We ran r2SCAN+rVV10 on the removal of one surface atom as Ru(g) on ruthenium (0001) surface, bare before adsorption, with 1.3 × 10¹⁴ I atoms/cm² adsorbed (simulation cell with a 0.76 nm² cross-section parallel to the surface) (remark: not checked against measurements; an upper bound) and found that its minimum removal energy over the sites sampled, any ligands coming from the surface is 8.23 eV.

We ran ωB97M-V//ωB97X-D3(BJ) on the gas-phase dissociative electron attachment e⁻ + NbCl5(PMe3) → NbCl4(PMe3) + Cl⁻ (remark: not checked against measurements) and found that its thermochemical threshold at 0 K is -0.77 eV.